Computed values

hydroxylated α-cristobalite SiO2(101) (single silanols, 4.9 OH/nm²), band of the Si-O stretch of OH bonded to Hf and Si (one mode per cell) at the reacting site after the step O-HfBr3* + NH3 → O-HfBr2(NH2)* + HBr (earlier: HfBr4 binds at O-H and loses Br as HBr), in-plane cell area of 1.6 nm² by HSE06-D3(BJ) (remark: not checked against measurements; the product may have lower forms) → IR band intensity per simulation cell (electric field along the surface normal) 54 km/mol
β-Si3N4(0001) with 6.0 NH2 and 6.0 NH per nm², band of the symmetric N-H stretch of weakly hydrogen-bonded NH2 bonded to Hf and Si (one mode per cell) at the reacting site before the step N-HfCl2(NH2)* + NH3 → N-HfCl(NH2)2* + HCl (earlier: HfCl4 binds at N-H and loses Cl as HCl, then NH3 replaces the grafted group's Cl with NH2, releasing HCl), 1.5 nm² cell by r2SCAN+rVV10 (remark: not checked against measurements) → IR band intensity per simulation cell (electric field along the surface normal) 1.0 km/mol
clean 2×1-reconstructed Si(001) surface, band of the O-H stretch of OH bonded to Si (one mode per cell) at the reacting site after the step H2O(g) → OH* + H* (at the two atoms of one dimer (bare Si and bare Si)), in-plane cell area of 2.4 nm² by r2SCAN+rVV10 (remark: not checked against measurements; the product may have lower forms) → IR band intensity per simulation cell (electric field along the surface normal) 15 km/mol